Calculations on RaTi4O3N3 (space group I4/mmm) with DFT (r2SCAN) yield a mass density of 6.41 g/cm3, a ΔE vs. competing phases of 52 meV atom⁻¹, a crystal binding energy relative to isolated atoms of 6.41 eV atom⁻¹ and a total density of states (TDOS) at E_F of 0.35 per eV per atom. Calculations on MgRhCuCdSb2 (space group Cc) with r2SCAN+rVV10 yield a mass density of 7.53 g/cm3, a ΔE vs. competing phases of 52 meV atom⁻¹, a crystal binding energy relative to isolated atoms of 3.41 eV atom⁻¹ and a total density of states (TDOS) at E_F of 0.38 per eV per atom. Calculations on ScAlO3 (space group C2/m) with DFT (r2SCAN) yield a mass density of 3.55 g/cm3, a ΔE vs. competing phases of 31 meV atom⁻¹ and a crystal binding energy relative to isolated atoms of 6.77 eV atom⁻¹. Experiment gives ScAlO3 (perovskite, Pnma) a density of 4.28 g/cm³. Calculations on KLiBaCaH6 (space group F-43m) with DFT (r2SCAN) yield a mass density of 2.54 g/cm3, a ΔE vs. competing phases of 80 meV atom⁻¹ and a crystal binding energy relative to isolated atoms of 2.55 eV atom⁻¹. With DFT (r2SCAN), we obtain for YRh2Si2 (space group I4/mmm) a mass density of 7.17 g/cm3, a ΔE vs. competing phases of -101 meV atom⁻¹, a crystal binding energy relative to isolated atoms of 6.06 eV atom⁻¹ and a total density of states (TDOS) at E_F of 0.44 per eV per atom. Calculations on La3Ti2N6 (space group I4/mmm) with DFT (r2SCAN) yield a mass density of 6.19 g/cm3, a ΔE vs. competing phases of -62 meV atom⁻¹, a crystal binding energy relative to isolated atoms of 6.17 eV atom⁻¹ and a total density of states (TDOS) at E_F of 0.24 per eV per atom. With DFT (r2SCAN), we obtain for Ni2Cu2Be3Si (space group Pn-3m) a mass density of 6.39 g/cm3, a ΔE vs. competing phases of 46 meV atom⁻¹, a crystal binding energy relative to isolated atoms of 4.42 eV atom⁻¹ and a total density of states (TDOS) at E_F of 0.33 per eV per atom. Calculations on KLa4Pd15 (space group P4/mmm) with DFT (r2SCAN) yield a mass density of 9.85 g/cm3, a ΔE vs. competing phases of 79 meV atom⁻¹, a crystal binding energy relative to isolated atoms of 4.50 eV atom⁻¹ and a total density of states (TDOS) at E_F of 0.37 per eV per atom. With DFT (r2SCAN), we obtain for LaRuGe (space group Pnma) a mass density of 8.52 g/cm3, a ΔE vs. competing phases of 62 meV atom⁻¹, a crystal binding energy relative to isolated atoms of 5.38 eV atom⁻¹ and a total density of states (TDOS) at E_F of 0.65 per eV per atom. With DFT (r2SCAN), we obtain for KLaBi2O5 (space group Pnma) a mass density of 6.58 g/cm3, a ΔE vs. competing phases of 62 meV atom⁻¹ and a crystal binding energy relative to isolated atoms of 4.63 eV atom⁻¹. With r2SCAN+rVV10, we obtain for Bi2CdZnO4BrCl (space group Pm) a mass density of 6.96 g/cm3, a ΔE vs. competing phases of 52 meV atom⁻¹ and a crystal binding energy relative to isolated atoms of 3.62 eV atom⁻¹. Calculations on SnSb2 (space group R-3m) with rev-vdW-DF2 yield a mass density of 6.68 g/cm3 and a total density of states (TDOS) at E_F of 0.536 per eV per atom. Calculations on Pt2InGa (space group P-6m2) with DFT (r2SCAN) yield a mass density of 12.79 g/cm3, a ΔE vs. competing phases of 55 meV atom⁻¹, a crystal binding energy relative to isolated atoms of 4.78 eV atom⁻¹ and a total density of states (TDOS) at E_F of 0.26 per eV per atom. With DFT (r2SCAN), we obtain for Rb2BaO2 (space group P-3m1) a mass density of 4.39 g/cm3, a ΔE vs. competing phases of 41 meV atom⁻¹ and a crystal binding energy relative to isolated atoms of 3.54 eV atom⁻¹. Calculations on WO2 (space group Pna21) with r2SCAN+U yield a mass density of 10.95 g/cm3. When WO2 (δ, P21/c) is measured, the density is 10.82 g/cm³ (theoretical (X-ray) density). With DFT (r2SCAN), we obtain for Nb2Cu (space group Fmmm) a mass density of 8.67 g/cm3, a ΔE vs. competing phases of 42 meV atom⁻¹, a crystal binding energy relative to isolated atoms of 5.53 eV atom⁻¹ and a total density of states (TDOS) at E_F of 0.79 per eV per atom. With HSEsol, we obtain for In2Ta4N3 (space group P-6m2) a mass density of 13.45 g/cm3 and a ΔE vs. competing phases of 160 meV atom⁻¹. With r2SCAN+rVV10, we obtain for K2TaNCl4 (space group P4mm) a mass density of 3.45 g/cm3 and a crystal binding energy relative to isolated atoms of 4.31 eV atom⁻¹. With DFT (r2SCAN), we obtain for Sc2Zr3Pb2B8 (space group P-6m2) a mass density of 7.18 g/cm3, a crystal binding energy relative to isolated atoms of 6.19 eV atom⁻¹ and a total density of states (TDOS) at E_F of 0.236 per eV per atom. With DFT (r2SCAN), we obtain for BiAs3O6 (space group P212121) a mass density of 5.37 g/cm3, a ΔE vs. competing phases of 48 meV atom⁻¹ and a crystal binding energy relative to isolated atoms of 4.05 eV atom⁻¹. With r2SCAN+rVV10, we obtain for FrScO2 (space group P4/nmm) a mass density of 6.22 g/cm3 and a ΔE vs. competing phases of 12 meV atom⁻¹. With r2SCAN+rVV10, we obtain for SeO3 (space group R-3c) a mass density of 5.61 g/cm3, a ΔE vs. competing phases of 303 meV atom⁻¹ and a crystal binding energy relative to isolated atoms of 3.09 eV atom⁻¹. Measurements on SeO3 (P-421c) find a density of 3.44 g/cm³. With DFT (r2SCAN), we obtain for Lu4BiSb3 (space group Pm-3m) a mass density of 9.29 g/cm3, a ΔE vs. competing phases of 4 meV atom⁻¹, a crystal binding energy relative to isolated atoms of 4.54 eV atom⁻¹ and a total density of states (TDOS) at E_F of 0.10 per eV per atom. Calculations on CdPd7BrF15 (space group R3) with r2SCAN0 yield a mass density of 6.40 g/cm3 and a ΔE vs. competing phases of 53 meV atom⁻¹.